According to rev-vdW-DF2, GeBiSb3Te7 (space group No. 156) (-4.5% biaxial strain in the (11-20) plane) has a lattice constant a of 4.214 Å, a lattice constant c of 22.69 Å, a density of 7.078 g/cm³, a mean distance to the nearest neighbour of 2.953 Å, a shortest distance from Bi to its first shell of neighbours of 3.004 Å and a longest distance from Bi to its first shell of neighbours of 3.241 Å.
According to DFT (LDA), RuPt2Te6 (space group No. 12) has a density of states within about 0.2 eV of the Fermi level of 0.456 states/eV per atom.
At the DFT (PBE) level, ordered NaI0.75Cl0.25 (space group No. 221) shows an energy of formation of -1.47 eV/atom.
According to DFT (PBEsol), a sheet of In2Ga2SSe3 (-0.75% biaxial strain in its plane) (remark: doubtful) has an ionization energy of 6.03 eV.
According to SCAN, Al2GaAs3 (space group I-4m2) (+1% biaxial strain in the (110) plane) has a hole mass (harmonic mean over directions) of 0.198 m_e, an energy relative to the unstrained cell of 1.836 meV/atom and a mean in-plane stress, positive in tension of 1.203 GPa.
At the r²SCAN+rVV10 level, ordered W0.25Mo0.75Te2 (space group No. 187) (+3% uniaxial strain along [1-100], other dimensions held) shows a mean electron mass of 0.80 m_e.
At the PBE0@PBE level, BaSrZr2O6 (space group Pmm2) shows a computed smallest direct gap of 6.123 eV.
At the PBE+U level, Mg4MnO5 (space group R-3m) (+1.6% uniaxial strain along [0001]) shows a largest spin moment on one atom of 4.529 μB.
According to HSE06@PBE, a two-dimensional crystal of Mo3S4Se2 (+1% biaxial strain in its plane) has a computed band gap of 2.25 eV.
According to GLLB-SC, BeZnSeTe (space group No. 156) (-1.5% biaxial strain in the (0001) plane) has a mean electron mass of 0.53 m_e.
At the DFT (r2SCAN) level, ordered Sc0.25Al0.75N (space group No. 8) shows a hole mass (harmonic mean over directions) of 2.740 m_e.
According to optB88-vdW, PdNi (space group No. 12) has a computed band gap of 0.00 eV.
According to MACE-MPA-0 (machine-learned potential), FeAsO4 (space group Cmcm) (remark: without LO-TO splitting) has a top optical phonon of 813 cm-1.
At the DFT (PBEsol) level, ordered Zn0.5Cd0.5Te (space group No. 122) shows a density of 5.803 g/cm³, a mean distance to the nearest neighbour of 2.679 Å, a lattice constant a of 6.300 Å, a lattice constant c of 12.49 Å and a shortest distance from Cd to another atom of 2.809 Å.
At the PW91 level, Cd3S2Se (space group No. 156) shows a computed band gap of 0.74 eV.
At the SevenNet-l3i5 (machine-learned potential) level, Lu3InGaN5 (space group No. 160) shows an energy of formation of -1.10 eV/atom.